{"compound": "CuTm₂B₄O₁₀", "space_group": "P2₁/c", "method": "r2SCAN meta-GGA", "electron mass (at 12° from [101]) [m_e]": 10, "electron mass (along b) [m_e]": 22, "electron mass (at 26° from [10−1]) [m_e]": 26}
{"compound": "Al₂AuCu", "space_group": "Pmm2", "method": "r2SCAN meta-GGA", "states at the Fermi level [per eV per atom]": 0.25}